PBEsol on rescaled r²SCAN geometries run on Nb (columbium) (space group Im-3m), unsupported 3.05-nm-thick nanosheet with (110) faces, made, 13-atomic-layer film with current flowing along [001] at 300 K (remark: not checked against measurements) finished: ballistic electrical conductance per unit transverse length = 68.3 G₀/nm, ballistic conductance per unit cross-sectional area = 1.75 ×10¹⁵ S/m², bulk-normalized ballistic conductance per area = 0.887, electrical conductivity normalized to the bulk value for the same constant relaxation time = 0.811
HSE06 ΔSCF on HSE06+D3(BJ) geometries run on amorphous Al₂O₃/monolayer MoS₂ stack, O atom (bonded to 4 Al at 1.90 to 1.96 Å; 6.5 Å into the amorphous Al2O3 from the interface) in a stack (remark: atoms' shifts narrowly missed their lab check; one small model of the interface) finished: O 1s core-level shift with respect to the mean binding energy in the a-Al₂O₃ interior = 0.52 eV
rev-vdW-DF2//r²SCAN+rVV10 run on bare (111) face of copper, reaction [CH3S]* + HfCl4 → Cl* + [CH3S]HfCl3 at a full inhibitor layer of methanethiol (bound by MeSH → CH3S* + ½ H2; 6.1 per nm²), slab cell with a surface area of 1.48 nm² (remark: not checked against measurements; from a constrained structure, not a true saddle) finished: transition-state energy relative to the separated reactants = -0.17 eV, transition-state energy relative to the adsorbed state = 0.55 eV
r²SCAN on HSE06 geometries run on α-aluminum(III) oxide, complex of a C atom occupying an O lattice site and H at an interstitial site, charge 0, spin 1/2, about C1 symmetry, nucleus: O with 4 Al at 1.87 to 1.99 Å, 2.7 Å from the atom with the most spin (remark: in a test radical the isotropic part was over 25% off the all-electron value) finished: isotropic part of the ¹⁷O hyperfine tensor = -24.6 MHz, ¹⁷O anisotropic hfi parameter (A∥ − a)/2 = -6.80 MHz
r²SCAN run on low-density amorphous InGaZnO₄ (5.53 g/cm³), Zn atom (bonded to 4 O at 1.89 to 1.99 Å), pristine, quenched model 6 (remark: such values missed their lab check; a learned potential made the glass) finished: zinc-67 quadrupolar coupling C_Q = 31.0 MHz, EFG tensor asymmetry = 0.15
RPBE ΔSCF on r²SCAN+rVV10 geometries run on adsorbate-free Co (0001) facet, surface Co atom (bonded to 9 Co, and to Cl and Mo of the adsorbate; 0.3 Å above the adsorbate-free surface's top heavy atom) beside the adsorbed product of the step MoO2Cl* → MoO2* + Cl* (earlier: MoO2Cl2 dissociates at its bond to Cl), adsorbate coverage of 1.19 per nm² (remark: its lab check passed, but had no case like this; the product may have lower forms; about the mean of a spin-split line) finished: Co 2p3/2 relative binding energy (substrate line set to zero) = -0.20 eV
rev-vdW-DF2//r²SCAN+rVV10 run on clean TiN(100) surface, reaction [C2H5O]* + MoCl5 → Cl* + [C2H5O]MoCl4 at a full inhibitor layer of ethanol (bound by EtOH → C2H5O* + ½ H2; 6.7 per nm²), slab cell with a surface area of 1.78 nm² (remark: not checked against measurements; from a constrained structure, not a true saddle) finished: transition-state energy relative to the separated reactants = 0.98 eV
B2GP-PLYP-D3(BJ)//ωB97X-D3(BJ) run on gaseous RhOCl⁻, quartet, anion of: chlorooxorhodium (remark: the doublet is spin-contaminated, so the true gap may differ much) finished: doublet–quartet electronic energy gap (ED − EQ) = 0.32 eV
transition-state theory on RPBE with r²SCAN+rVV10's prefactor run on a single Cu adatom at a close-packed step of Mo(110) (remark: the same calculation in r2SCAN+rVV10 missed its lab check on barriers; the prefactor is assumed, and may be tenfold off) finished: frequency per pathway of exchange descent at the step edge at 25 °C = 4.8e-06 s⁻¹, frequency per pathway of exchange descent at the step edge at 100 °C = 0.015 s⁻¹, frequency per pathway of exchange descent at the step edge at 250 °C = 140 s⁻¹, frequency per pathway of exchange descent at the step edge at 400 °C = 22000 s⁻¹
PBE0-D3(BJ)//ωB97X-D3(BJ) run on gas-phase dissociative electron attachment e⁻ + NMe2Pr → (CH3)2NCH2CH2 + CH3⁻, parent molecule: N,N-dimethylpropylamine (remark: not checked against measurements) finished: thermodynamic threshold energy at 0 K = 3.74 eV
r²SCAN+rVV10 run on antipolar orthorhombic (Pbca) ZrO2 with Ga on 3.12% of the cation sites, Sc on 3.12% of the cation sites and compensating vacancies on 1.56% of the O sites, stress-free, one quasi-random Zr30GaScO63 cell finished: CN_eff(O) = 3.4, average bond distance of O to its bonded neighbors = 2.138 Å
HSE06 run on unsaturated Si bond on an Si atom bonded to one Ge, one O and one Si near the interface of HfO₂/SiO₂ on Si₀.₇₅Ge₀.₂₅(001) with the in-plane lattice constant of Si, 0.6 Å into the Si0.75Ge0.25 from interface 1, the upper (001) face of Si0.75Ge0.25 against SiO2, total charge 0, reaction: Si-H + H2O → Si-OH + H2 (remark: one path at one site in one model; the molecule starts bonded to another atom; not checked against measurements) finished: forward barrier height = 3.39 eV
HSE06 on r²SCAN geometries run on amorphous Ga₂O₃ (a-Ga₂O₃), Ga atom (with a share of the trapped electrons; neighbours O at 1.89, 1.94 and 1.95 Å; nearest metal Ga at 2.37 Å; 3.26 Å from the defect) at interstitial H (charge -1; as a hydroxyl; nearest metals Ga at 2.4 Å, Ga at 2.7 Å, Ga at 2.8 Å, Ga at 2.9 Å and Ga at 3.1 Å) (remark: such values missed their lab check; a learned potential made the glass; metals trap two of the electrons, and in HSE06 such forms are almost never as stable as charge +1; the sign means little, as η is near 1) finished: nuclear quadrupole coupling constant C_Q of ⁷¹Ga = -23.4 MHz, EFG tensor asymmetry = 0.96
ωB97M-V/C-PCM//B3LYP-D4 run on oxidation of the Si-Si bond in the silicon cluster model Si(SiH₃)₂(OH)-SiH₃ by Cl₂ in aqueous solution, concerted oxidation with 3 additional explicit waters, etchant concentration 1 mol L⁻¹ (remark: this method missed its lab check; the change with temperature is unreliable) finished: log10 of the Eyring rate constant per bond (s⁻¹) at 80 °C and 1 M etchant = -0.2
PBEsol on rescaled r²SCAN geometries run on NiAl (nickel monoaluminide) (space group Pm-3m), free-standing [100] NW (diameter 2.14 nm), longitudinal transport at 300 K, one 88-atom Al₄₄Ni₄₄ unit per period (remark: not checked against measurements; the k-mesh may miscount a channel) finished: ballistic Landauer conductance = 40.3 G₀, ballistic conductance per unit cross-sectional area = 0.866 ×10¹⁵ S/m², bulk-normalized ballistic conductance per area = 0.870, electrical conductivity normalized to the bulk value for the same constant relaxation time = 0.561
r²SCAN-D4//ωB97X-D3(BJ) run on gas-phase ion-pair formation e⁻ + AlMe(nBu) → Al(nBu)⁺ + CH3⁻ + e⁻ (remark: not checked against measurements) finished: thermodynamic threshold energy at 0 K = 9.11 eV
rev-vdW-DF2 run on atomic I adsorbed on Al-terminated Al3Ta(110) finished: ΔE_ZPE upon adsorption = 0.01 eV, total net Bader charge summed over the adsorbate atoms = -0.72 e, change in work function due to adsorption of one adsorbate per 1.4 nm² = 0.30 eV, harmonic ν_max of the adsorbate = 103 1/cm
LDA run on wurtzite Al₀.₇₅Sc₀.₂₅N alloyed with Ga at 16.7% of the cation sites, (0001) growth plane, +3% biaxial strain, disorder represented by a single quasi-random Al₂₈Sc₁₂Ga₈N₄₈ supercell (remark: not checked against measurements) finished: longitudinal wave velocity along the c axis at constant electric displacement = 8.15 km s⁻¹
optB88-vdW//rev-vdW-DF2 run on CCHCH₂CCCH₂CHC on Ir(211) (remark: the same calculation in rev-vdW-DF2 missed its lab check) finished: formation energy ΔEf with respect to gaseous CH₄ and H₂ = 7.42 eV
RPBE//rev-vdW-DF2 run on atomic I adsorbed on Hf/N-terminated HfN(100) (remark: the same calculation in rev-vdW-DF2 missed its lab check on binding energies; the program warned about an electronic state) finished: harmonic ΔG_ads at 200 °C, 10 Pa = -2.38 eV, harmonic ΔG_ads at 300 °C, 10 Pa = -2.17 eV, harmonic ΔG_ads at 400 °C, 10 Pa = -1.97 eV
r²SCAN+rVV10 run on hydroxylated (-111) facet of m-HfO₂ bearing 2.3 terminal and 2.3 bridging OH groups plus 2.3 adsorbed H₂O per nm², surface O atom (bonded to 3 Hf; 1.7 Å below the surface's top heavy atom; one of 6 alike) finished: O-Hf bond length (min) = 2.15 Å, max. O-Hf bond distance = 2.18 Å
r²SCAN run on amorphous In-Zn oxide (In:Zn = 2:1), O atom (bonded to 4 In at 2.09 to 2.31 Å), defect-free, quenched sample 1 (remark: such values missed their lab check; a learned potential made the glass; the sign means little, as η is near 1) finished: C_Q(¹⁷O) = 2.88 MHz, EFG tensor asymmetry = 0.92
DD-RSH-CAM + a hydrogenic model with r²SCAN's band mass run on zinc-blende indium monoarsenide (space group F-43m), Li at an interstitial site (remark: a lower state may be missing; spin-orbit coupling matters here, and is left out; this method missed its lab check) finished: (0/+) thermodynamic transition level above the valence band edge = 0.53 eV, donor ionization energy (0/+) = 0.00 eV
r²SCAN run on amorphous multicomponent oxide with In, Ga and Zn cations in a mole ratio of 1:3:2, O atom (bonded to 2 Ga and 1 Zn at 1.83 to 2.03 Å) (the higher in coupling of 2 such), pristine, quenched model 1 (remark: such values missed their lab check; a learned potential made the glass) finished: C_Q(¹⁷O) = 5.30 MHz, EFG tensor asymmetry = 0.68
HSE06-D3//r²SCAN+rVV10 run on WCl₆ adsorbed on hydroxylated monoclinic ZrO₂(-111) with 4.5 × 10¹⁴ bridging OH per cm², intact molecule, surface coverage 0.75 nm^-2 (remark: not checked against measurements; at best metastable, as a reacted form is lower in r2SCAN+rVV10; a bond of the surface opens) finished: E_ads (negative for stable adsorption) = -2.14 eV
DLPNO-CCSD(T)/CBS//B3LYP-D4 plus ωB97M-V/SMD solvation run on F⁻-induced Si–Si bond scission in the silicon model cluster Si(OH)₃–SiH₂OH in water, associative pathway, 3 additional explicit waters, etchant concentration 1 mol/L (remark: this method missed its lab check) finished: Gibbs free energy of association of the separated reactants into the reactant complex at 25 °C = 13.2 kJ mol⁻¹, ΔG‡(TS1) vs. separated reactants (Si–F formation, 25 °C) = 41.3 kJ mol⁻¹, ΔG of the first intermediate (adduct) vs. separated reactants at 25 °C = 26.1 kJ mol⁻¹, G_rel of the second TS (Si–Si bond rupture, 25 °C, zero at the isolated reactants) = 62.9 kJ mol⁻¹, Gibbs free energy change at 25 °C from the separated reactants to the second intermediate, with the bond broken and a new group bonded to the central atom = 35.4 kJ mol⁻¹, G(TS3, H transfer) − G(isolated reactants) at 25 °C = 41.9 kJ mol⁻¹
r²SCAN run on tetragonal (P42/nmc) HfO2 with Si on 6.25% of the cation sites, clamped to the polar phase's (111) plane at +1% biaxial strain, in its own lowest orientation, one quasi-random Hf30Si2O64 cell (remark: the same calculation in r2SCAN+rVV10 missed its lab check; the tetragonal cell is distorted, and is tetragonal only on average) finished: mean static dielectric constant at fixed strain = 34.6, static relative permittivity perpendicular to the film plane, strain held fixed, 4-fold axis inclined about 55° to the normal = 49.1, smallest principal component of the clamped static dielectric tensor = 20.7, ε2^S (static, ε1^S ≤ ε2^S ≤ ε3^S, principal values) = 30.5, largest principal static dielectric constant at fixed strain = 52.6
r²SCAN ΔSCF on r²SCAN+rVV10 geometries run on bare RuAl(110), C atom (in C10H9Ru; bonded to H, 2 C and Ru, and to Ru of the surface) of reacted RuCp2 (split into C10H9Ru (on Al and Ru) and H (on Ru)), coverage 1.00 per nm² (remark: not checked against measurements; other products may be lower) finished: work-function-corrected C 1s BE shift (adsorbate-free surface Φ added) relative to C bonded to H, 2 C and Ru in gas-phase Ru(C5H5)2 = -0.84 eV, initial-state part of the C 1s shift (relative to C bonded to H, 2 C and Ru in gaseous RuCp2, after adding the adsorbate-free surface's work function) = 1.80 eV, final-state (screening) part of the C 1s shift (relative to C bonded to H, 2 C and Ru in gaseous RuCp2, after adding the adsorbate-free surface's work function) = -2.64 eV
r²SCAN+rVV10//rev-vdW-DF2 run on an adlayer of atomic Cl on Ni/Si-terminated NiSi(010) (axes b < a < c), 1.16 nm² cell (remark: not checked against measurements) finished: average formation energy per adsorbate with respect to Cl₂ gas, 11.3 adsorbates/nm² = -1.77 eV
rev-vdW-DF2 run on Pt(PF₃)* → Pt* + PF₃* on the Si-terminated PtSi(011) surface (b < a < c) (remark: this method puts whole depositions too far uphill) finished: ΔrE for separately adsorbed species = 1.43 eV
RPBE//rev-vdW-DF2 run on scission of surface-bound Rh(C₂H₅)(PF₃)₂ into surface-bound Rh(PF₃)₂ and C₂H₅ on Rh(111) (remark: this method puts whole depositions too far uphill) finished: ΔrE for separately adsorbed species = -0.11 eV
HSE06-D3(BJ)//r²SCAN+rVV10 run on LiF (100), reaction Li* + F* + CH3OH(g) → Li vacancy + Li(OCH3)(g) + HF(g) at a top Li atom (originally bonded to 5 F), A = 1.18 nm² per surface cell (remark: r2SCAN+rVV10 missed its lab check on which materials etch) finished: overall reaction energy, normalised to the number of atoms removed = 4.93 eV